Simulation summary

Task: estimate the LDA result for hexagonal Cu4 Ge2 Hf3 (space group P-62m).
Answer: atomic volume 15 Å³/atom

Task: estimate the LDA result for monoclinic Bi1 S4 V1 (space group P2/m) (+3% biaxial (100) strain at constant perpendicular cell length).
Answer: magnetization M 0.0 μB/atom

Q: What does PET-OMAD-S (machine-learned potential) give for Cu6SnSb (space group Pmm2) (-1.5% uniaxial strain along [001])?
A: The atomic volume is 14 Å³/atom.

Task: estimate the PBEsol result for orthorhombic Al4 Bi1 P2 Sb1 (space group Pmm2) (uniaxially strained by +2.4% along [010]).
Answer: elastic strain energy 3.995 meV atom⁻¹ and applied uniaxial stress (σ > 0 for tension) 2.119 GPa